Computed values

Q: What does PET-MAD-S 1.6 (machine-learned potential) give for InGaAl2Se6 (space group R3)?
A: The formation energy is -0.72 eV/atom.

Q: What does PBE+U give for Rb₂NiSi₂O₆ (space group C222₁)?
A: The lattice constant a is 6.631 Å, the lattice constant b is 9.958 Å and the lattice constant c is 10.54 Å.